EuCrPb3 (Pbcm) was studied in PBE+U, where its unit-cell parameter a equals 13.41 Å, its unit-cell parameter b equals 6.777 Å and its c-axis lattice parameter equals 6.501 Å.
TaHf2NbGe4 (Pmmm) (+2.4% biaxial strain in the (001) plane) was studied in PBE+D3(BJ), where its N(E) within ~0.2 eV of E_F equals 0.508 states/eV per atom, its strain energy per atom equals 10.56 meV per atom and its mean in-plane stress σ_∥ (positive = tensile) equals 4.105 GPa.
CaFCl (P4/nmm) (in the unit cell of SrFCl) was studied in r2SCAN+D3(BJ), where its lowest optical phonon frequency at Γ (imaginary shown as negative) equals 75.99 cm⁻¹, its orientationally averaged electronic relative permittivity ε_r,∞ equals 2.746, its polarization-averaged long-wavelength refractive index equals 1.657 and its birefringence (n_e − n_o) equals -0.026. Experimentally, unstrained CaFCl (rorisite, P4/nmm) has a refractive index of 1.668 (at 589 nm, in the basal plane).
Ta6CN2 (P312) was studied in PET-MAD-S 1.6 (machine-learned potential), where its formation energy from the elements equals -1.0 eV/atom.
WReSe2Te2 (P-6m2) was studied in PBE (remark: doubtful: it includes the strain energy of another functional's geometry), where its formation energy from the elements equals 0.0 eV/atom.
Within PBE, GeSiO4 (R-3m) is found to have a formation energy from the elements of -2.1 eV/atom.
Within PBE, ZrPtSi2 (Pmc2_1) (under uniaxial strain of -1% in the [010] direction) is found to have a N(E) within ~0.2 eV of E_F of 0.500 states/eV per atom.
In5Sc3N8 (P222) was studied in LDA (remark: doubtful: it includes the strain energy of another functional's geometry), where its formation energy from the elements equals -1.0 eV/atom.
Y2Fe2O3S3 (P-4m2) was studied in PW91, where its N(E) within ~0.2 eV of E_F equals 0.675 states/eV per atom, its spin polarization near E_F equals -57.38 % and its largest single-site spin moment (m_max) equals 2.100 Bohr magnetons.
TiCr3O6 (R3) was studied in PET-OMat-S (machine-learned potential), where its lowest optical phonon frequency at Γ (imaginary shown as negative) equals 153.6 cm⁻¹.
Within LDA, Ba2SrTi3O9 (Cmm2) is found to have a theoretical electronic band gap of 1.7 eV.
Cs4ZnHgCl8 (Pm) was studied in SevenNet-l3i5 (machine-learned potential) (remark: doubtful: it relaxed to a cell whose proportions differ from the given one's by over 8%), where its cell volume per atom equals 39 Å³ per atom.